Computed values

formula; symmetry; system; method; remark; hole effective mass mh* harmonically averaged over directions [m0]
phosphoryl tribromide; Pmn2₁, No. 31; on the lattice of POCl3; rev-vdW-DF2; -; 1.231
AgAu₃In₄O₈; Imm2, No. 44; -; r²SCAN; doubtful: the gap is so narrow that the bands may be inverted; 0.583